Computed values

r2SCAN predicts that Sc on Ga's site next to interstitial H in wurtzite GaN [P63mc] (charge +1, atom: N with 1 H at 1.03 Å, 3 Ga at 2.05 to 2.06 Å and 1 Sc at 2.15 Å, 1.0 Å from the defect) has a Bader charge of N (ground state) of -1.63 e and a change in the Bader charge of N (from the perfect crystal) of -0.02 e.